DFT results

DD-PBE0 on HSE06 geometries gives the Hᵢ-Y_Zr associate in m-zirconia (charge -1, spin 1/2, about C1 symmetry, nucleus: Zr with 7 O at 2.05 to 2.29 Å, 5.7 Å from the atom with the most spin) (remark: hardly checked against measurements for such a metal; this charge is never the stable one; much of the isotropic part may be the PAW potential's error; the isotropic part is numerically unsure by about 3 MHz; the orbital term is left out, and may be large; the isotropic part lacks core polarization) an isotropic ⁹¹Zr HFCC of -6.20 MHz. PBEsol on HSE06 geometries gives F on O's site next to La on Zr's site in HfZrO4 (space group Pc) (polar orthorhombic phase, Hf and Zr in alternate (001) planes, charge +1, spin 1/2, on the O site with 2 Hf and 1 Zr at a mean 2.11 Å, about C1 symmetry, nucleus: Zr with 7 O at 2.02 to 2.29 Å, 2.12 Å from the atom with the most spin) (remark: a lower, rearranged state exists; the isotropic part is numerically unsure by about 3 MHz; the isotropic part lacks core polarization) an isotropic ⁹¹Zr HFCC of 11.4 MHz.